First-principles data

| formula | space group | theory | result |
|---|---|---|---|
| Au2ZrTe3 | C2/m, No. 12 | r²SCAN+rVV10 | average net Bader charge per Au atom -0.36 e; average net Bader charge per Zr atom 1.77 e; average net Bader charge per Te atom -0.35 e |
| Zn3Al13 | Amm2, No. 38 | r²SCAN | average net Bader charge per Zn atom -0.54 e; average net Bader charge per Al atom 0.12 e |